In experiments on unstrained CoSi2 (Fm-3m), the resistivity is 24 μΩ cm. PBEsol gives fluorite-type CoSi₂ (uniaxially strained by +1.5% along [001], zero transverse strain) a ρ(300 K) of 9.6 μΩ-cm.
In experiments on Mo3Al (Pm-3n) at ambient pressure, the resistivity is 45.9 μΩ cm (293 K). PBEsol gives A15 Mo3Al (space group Pm-3n) (at 12 GPa) a ρ(300 K) of 15.6 μΩ-cm.
PBEsol predicts that cubic Ti₃AlB (space group Pm3̄m, cubic) has a ρ(300 K) of 49.0 μΩ-cm.
Experiment gives unstrained Ti2AlN (P63/mmc) a resistivity of 34.3 μΩ cm (300 K, residual resistivity ratio 2.8). PBEsol predicts that Ti₂AlN MAX phase (under biaxial strain of +2.4% in the (0001) plane, other dimensions fixed) has a ρ(300 K) of 21.5 μΩ-cm.